First-principles data

Calculations on monoclinic SrZnB2O5 in C2 with HSE yield a calculated minimum direct band gap of 6.05 eV.
With r²SCAN, we obtain for La2Pt4ZnSi3 in P-4m2 a shear modulus of elasticity of 39 GPa and an E of 107 GPa.
Calculations on triclinic Pb27Ti2MoO33 in P1 with r²SCAN+rVV10 yield a ρ of 9.18 g cm⁻³, an energy relative to competing phases of 22 meV atom⁻¹, a cohesive energy Ec of 4.58 eV atom⁻¹ and a Fermi-level density of states of 0.09 per eV per atom.
With r²SCAN, we obtain for cubic Ni2FeO4 in Fd-3m an atomic volume of 9.8 Å³/atom.
With r²SCAN, we obtain for the (210) surface plane of cubic Zr4Co2N in Fd-3m a γ_surf of 2.18 J/m2.
With r²SCAN, we obtain for orthorhombic PdS2 a shear modulus of elasticity of 24 GPa and an E of 59 GPa.
With r²SCAN+rVV10, we obtain for the (105) surface plane of tetragonal YAlSi in I41md a γ_surf of 1.31 J/m2.
Calculations on a neutral Cu vacancy defect in tetragonal AgCuZnSiTe4 in I-4 with r²SCAN yield a ΔM_tot per vacancy of 0.00 μB.
Calculations on C in an interstitial position in orthorhombic ScFeB4 in Pbam with r²SCAN yield a change in cell volume induced by one extra carbon atom of 11.4 Å^3 and a change in total cell magnetisation on addition of one carbon atom of 0.71 μB.
With r²SCAN, we obtain for tetragonal BaIrZn3 in I4mm an atomic volume of 21.8 Å³/atom.
With r²SCANh, we obtain for monoclinic Cu16Zn7SnSi8S32 in Cm a calculated bandgap of 2.41 eV.
Calculations on rhombohedral SbSiTe3 in R-3 with r²SCAN+D4 yield an atomic volume of 32.8 Å³/atom.
Calculations on cubic Lu2IrIn in Fm-3m with r²SCAN+rVV10 yield a formation energy of -0.69 eV atom⁻¹.
With r²SCAN, we obtain for the (0001) surface of ScNi6Ge4 in R-3m (remark: on (0001), C next to Ni, O to Ge, Ni and Sc) a dissociative chemisorption energy of CO2 with fragments on neighbouring sites at the r²SCAN level of -0.57 eV.
Calculations on rhombohedral Ir3S8 in R-3 with r²SCAN yield an atomic volume of 16.7 Å³/atom.
With r²SCAN, we obtain for monoclinic Zr2Ti2Co2Ga5 in P2/m a calculated bandgap of 0.00 eV.